Crystal	Case	Functional	Result
gaseous Bi(OMe)2⁺	singlet, cation of: dimethoxobismuth	ωB97X-D3(BJ)	shortest Bi-O distance (center to ligand) 1.957 Å; longest Bi-O distance (center to ligand) 1.976 Å; O-Bi-O angle 95 degrees
gaseous [Bi(OSiMe3)3]2	-	PBE0-D3(BJ)	shortest Bi-O distance (centre to ligand) 2.035 Å; longest Bi-O distance (centre to ligand) 2.648 Å; intrinsic atomic orbital charge on the central Bi 1.54 e; Bader charge on the central Bi 1.95 e; distance between the two central atoms 3.834 Å
gaseous [Bi(OMe)3]2	-	PBE0-D3(BJ)	shortest Bi-O distance (centre to ligand) 2.054 Å; longest Bi-O distance (centre to ligand) 2.525 Å; intrinsic atomic orbital charge on the central Bi 1.49 e; Bader charge on the central Bi 1.87 e; distance between the two central atoms 3.883 Å